Computed values

Mg$_2$CoSn$_2$ in C2/c / DFT (r2SCAN) / plasma frequency: 3.21 eV / RMS Fermi velocity: 4.21 ×10⁵ m/s / product of resistivity and mean free path: 21.8 ×10⁻¹⁶ Ω m² / smallest intraband plasma frequency: 2.34 eV / largest principal value of ω$_p$: 3.80 eV / ρ × λ (best axis): 16.9 ×10⁻¹⁶ Ω m²